According to DD-r2SCAN, the Mn_Ga-H_i complex in gallium nitride (net spin 4 μB at charge +1 and 5 μB at charge 0) (remark: such values missed their lab check) has a vertical optical emission energy, conduction band to defect, charge +1 before capture of 1.69 eV, a vertical optical ionization energy, electron to the conduction band, initial charge state 0 of 3.12 eV, a vertical emission energy for radiative hole capture at charge state 0 of 0.57 eV and an E_opt (vertical), hole photoionization to the valence band from charge +1 of 2.00 eV.

According to HSE06, the Au_Si-Li_i complex in silicon (net spin 2 μB at charge 0 and 1 μB at charge -1) (remark: the spin is unsure; such energies were too low in their lab check) has a vertical optical emission energy, conduction band to defect, charge 0 before capture of 0.30 eV, a vertical optical ionization energy, electron to the conduction band, initial charge state -1 of 0.52 eV, a vertical emission energy for radiative hole capture at charge state -1 of 0.62 eV and an E_opt (vertical), hole photoionization to the valence band from charge 0 of 0.84 eV.

At the DD-r2SCAN level, the N_O-V_O complex in alpha-alumina [R-3c] (net spin 0 μB at charge +3 and 1 μB at charge +2, in a metastable form at charge +2) (remark: it has rearranged away from the named sites; a lower electronic state was found; such values missed their lab check) shows a vertical optical emission energy, conduction band to defect, charge +3 before capture of 3.04 eV and an E_opt (vertical), hole photoionization to the valence band from charge +3 of 7.11 eV.

At the r²SCAN level, Ti on Hf's site next to interstitial N in monoclinic HfO2 [P21/c] (net spin 1 μB at charge 0 and 0 μB at charge -1) (remark: one charge is never the lowest (negative U); such energies were too low in their lab check) shows a vertical optical emission energy, conduction band to defect, charge 0 before capture of 1.32 eV and a vertical optical ionization energy, electron to the conduction band, initial charge state -1 of 4.09 eV.

According to HISS, the H_i-O_i complex in beta-gallium oxide (net spin 1 μB at charge 0 and 0 μB at charge -1, in a metastable form at charge -1) (remark: one charge is never the lowest (negative U); the host also self-traps holes; such values missed their lab check) has a vertical emission energy for radiative hole capture at charge state -1 of 1.08 eV and an E_opt (vertical), hole photoionization to the valence band from charge 0 of 5.32 eV.

At the DD-r2SCAN level, the V_Si-H_i complex in alpha-quartz silica (net spin 1 μB at charge 0 and 0 μB at charge -1, in a metastable form at charge -1) (remark: such values missed their lab check) shows a vertical optical emission energy, conduction band to defect, charge 0 before capture of 2.43 eV, a vertical optical ionization energy, electron to the conduction band, initial charge state -1 of 7.12 eV, a vertical emission energy for radiative hole capture at charge state -1 of 3.46 eV and an E_opt (vertical), hole photoionization to the valence band from charge 0 of 8.15 eV.

According to r²SCAN, N on O's site in hexagonal La2O3 [P-3m1] (net spin 0 μB at charge +7 and 1 μB at charge +6, in a metastable form at charge +7) (remark: it has rearranged away from the named sites; one charge is never the lowest (negative U); an unsure charge correction; one charge would lose its carrier to a band; such energies were too low in their lab check) has a vertical optical emission energy, conduction band to defect, charge +7 before capture of 3.50 eV.

According to HISS, Pt on Al's site in wurtzite AlN [P63mc] (net spin 1 μB at charge +2 and 2 μB at charge +1) (remark: such values missed their lab check) has a vertical optical emission energy, conduction band to defect, charge +2 before capture of 4.95 eV, a vertical optical ionization energy, electron to the conduction band, initial charge state +1 of 6.38 eV, a vertical emission energy for radiative hole capture at charge state +1 of 0.24 eV and an E_opt (vertical), hole photoionization to the valence band from charge +2 of 1.67 eV.

At the HISS level, the Sn_Ga-V_In complex in IGZO [P2/m] (with its cations ordered, on the In site with 6 O neighbours at a mean 2.19 Å, net spin 2 μB at charge +2 and 1 μB at charge +1) (remark: the same atoms are lower as another defect; such values missed their lab check) shows a vertical optical emission energy, conduction band to defect, charge +2 before capture of 1.48 eV and an E_opt (vertical), hole photoionization to the valence band from charge +2 of 2.56 eV.

According to HISS, interstitial O in monoclinic ZrO2 [P21/c] (net spin 0 μB at charge 0 and 1 μB at charge -1) (remark: a lower electronic state was found; one charge is never the lowest (negative U); the host also self-traps holes; such values missed their lab check) has a vertical emission energy for radiative hole capture at charge state -1 of 0.10 eV.